Computed values

TiRe4Si (Cmmm, No. 65) by r2SCAN meta-GGA => theoretical VBM–CBM gap 0.00 eV